compound, symmetry, system, theory, result
CsFeBO3, No. 19, -, PBE+U, lattice constant a 7.286 Å; lattice constant b 7.294 Å; lattice constant c 7.319 Å
Pb2LaNbO6, No. 25, -1% uniaxial strain along [001], GGA-PBEsol, lattice constant a 3.967 Å; lattice constant b 7.964 Å; lattice constant c 5.399 Å; density 7.226 g/cm³; mean distance to the nearest neighbour 2.078 Å; shortest distance from Pb to its first shell of neighbours 2.299 Å
MoSeTe, -, two-dimensional structure, r²SCAN, lattice constant a 3.439 Å; mean distance to the nearest neighbour 2.605 Å; height between the outermost atoms 3.450 Å
Li4SnCO6, C2, at 16 GPa, r²SCAN, lattice constant a 9.136 Å; lattice constant b 5.253 Å; lattice constant c 5.352 Å; density 3.951 g/cm³; mean distance to the nearest neighbour 1.635 Å
Ti6GaBSb, P-6, at 16 GPa, GGA-PBE, lattice constant a 6.787 Å; lattice constant c 3.282 Å; density 6.208 g/cm³; mean distance to the nearest neighbour 2.474 Å; shortest distance from Sb to its first shell of neighbours 2.703 Å; longest distance from Sb to its first shell of neighbours 2.713 Å
In2AlAs3, No. 9, +1% biaxial strain in the (010) plane, GGA-PBEsol, lattice constant a 7.350 Å; lattice constant b 12.54 Å; lattice constant c 7.350 Å; density 5.005 g/cm³; mean distance to the nearest neighbour 2.526 Å; shortest distance from As to its first shell of neighbours 2.465 Å
Hf2WMo3N6, No. 156, -, r²SCAN, lattice constant a 2.925 Å; lattice constant c 17.17 Å; density 11.91 g/cm³; mean distance to the nearest neighbour 2.204 Å; shortest distance from W to its first shell of neighbours 2.190 Å; longest distance from W to its first shell of neighbours 2.205 Å
Ge3SiO8, No. 71, -3.6% uniaxial strain along [100], GGA-PBE, lattice constant a 5.501 Å; lattice constant b 6.343 Å; lattice constant c 6.353 Å; density 5.604 g/cm³; mean distance to the nearest neighbour 1.818 Å; shortest distance from Si to its first shell of neighbours 1.765 Å